Calculated properties

At the MACE-MPA-0 (machine-learned potential) level, InPtTiLi (F-43m) shows an enthalpy of formation of -0.65 eV per atom.
At the optB86b-vdW level, Mo6Ge2P (P-62m) (remark: doubtful: it includes the strain energy of another functional's geometry) shows an enthalpy of formation of -0.17 eV per atom.
According to OFR2, Pt2IrW3 (P4/mmm) has an enthalpy of formation of -0.21 eV per atom.
According to r2SCAN-L, PtSnS3Te (P3m1) (remark: doubtful: it includes the strain energy of another functional's geometry) has an enthalpy of formation of -0.28 eV per atom.
At the PET-OMAD-S (machine-learned potential) level, NiAs-type SnIr shows an enthalpy of formation of -0.22 eV per atom.
According to SCAN, Sn2MgBeP4 (I-42m) has an enthalpy of formation of -0.31 eV per atom.
At the GGA-PBEsol level, AlIn2Sc3 (P4/mmm) shows an enthalpy of formation of -0.48 eV per atom.
At the AM05 level, Al5Ga2N7 (R3m) (remark: doubtful: it includes the strain energy of another functional's geometry) shows an enthalpy of formation of -1.26 eV per atom.